compound  case  functional  remark  lower limit of log10 of the uptake rate on TiC(100) over that on SiOCH at 250 °C  lower limit of log10 of the uptake rate on TiC(100) over that on SiOCH at 350 °C  upper limit of log10 of the uptake rate on TiC(100) over that on SiOCH at 250 °C  upper limit of log10 of the uptake rate on TiC(100) over that on SiOCH at 350 °C
bare TiC(100) versus methylated amorphous SiO2 (a model of SiOCH), with 2.8 Si-CH3 and 1.4 OH per nm²  initial uptake of tricarbonyl(2,3-dimethylbutadiene)ruthenium with no inhibitor, p$_{precursor}$ = 10 Pa  transition-state theory on optB88-vdW//r²SCAN+rVV10 (no better than guessing on published processes)  r2SCAN+rVV10 missed its lab check on sticking probabilities; first steps on ideal surfaces, not a film's selectivity; one patch of a glass that a learned potential made; the limits are for a further step that takes 1 s or no time; the slab may have a lower form; this approach missed its lab check on selectivity; uptake on SiOCH may be too low; uptake on TiC(100) may be too high  8.7  5.3  10.5  11.0